Computed values

Pb2GeS2Se [No. 156] was studied in GGA-PBE, where its volumetric mass density equals 6.733 g/cm^3, its average distance from each atom to its closest neighbor equals 2.840 Å, its cell length a equals 4.151 Å, its c equals 10.41 Å and its avg. NN distance at the Ge site (6 neighbors) equals 2.850 Å. Within r²SCAN, InScN2 [R3m] is found to have an electron effective mass of 0.22 m0. Within rigid-ion Morse (force field), ordered SrZr0.5Ti0.5O3 [No. 87] (at 1.5 GPa) is found to have a volume per atom of 13.0 Å³ per atom. BIT [No. 12] (at 4 GPa) was studied in GGA-PBE, where its harmonic mean of the directional hole effective masses equals 1.627 m0. Within DFT-LDA, ordered Sn0.5Ge0.25Si0.25 [No. 25] is found to have a volume per atom of 26.4 Å³ per atom. Within GGA-PBEsol, YNbO4 [P21/c] (remark: doubtful) is found to have an electron effective mass of 0.66 m0. Within GGA-PBE, Cs2InSbBrCl5 [I4mm] is found to have a volume per atom of 37.6 Å³ per atom. Within MACE-MPA-0 (machine-learned potential), Mn3PO7 [R3m] is found to have a bulk modulus K of 118 GPa.